Calculated properties

| Crystal | Symmetry | Functional | Result |
|---|---|---|---|
| Cu5Au6Ge | Cmmm | r2SCAN meta-GGA | mean Bader charge on copper atoms 0.37 e; mean Bader charge on gold atoms -0.39 e; mean Bader charge on germanium atoms 0.46 e |
| IrIn4S2 | C2/m | r2SCAN+rVV10 | mean Bader charge on iridium atoms -1.18 e; mean Bader charge on indium atoms 0.81 e; mean Bader charge on sulfur atoms -1.03 e |
| V8CrMn2 | C2/m | r2SCAN meta-GGA | mean Bader charge on vanadium atoms 0.23 e; mean Bader charge on chromium atoms -0.62 e; mean Bader charge on manganese atoms -0.63 e |
| SrPd3Zn9 | C2/m | r2SCAN meta-GGA | mean Bader charge on strontium atoms 1.37 e; mean Bader charge on palladium atoms -0.72 e; mean Bader charge on zinc atoms 0.09 e |